DFT results

Formula & Space group & Theory & Result \\
\hline
orthorhombic C$_{18}$H$_{12}$B$_{2}$O$_{4}$ & P2$_{1}$2$_{1}$2, #18 & r2SCAN+rVV10 & O 2p orbital occupancy per atom 4.6; normalized first moment of the occupied O 2p projected density of states about the VBM -5.26 eV \\
K2NaAcBr6 & P21/c & r2SCAN+rVV10 & K 3p orbital occupancy per atom 6.0; normalized first moment of the occupied K 3p projected density of states about the VBM -11.56 eV; Ac 6d orbital occupancy per atom 1.7; Ac 5f orbital occupancy per atom 0.4; normalized first moment of the occupied Ac 5f projected density of states about the VBM -0.56 eV; Br 4p orbital occupancy per atom 5.5 \\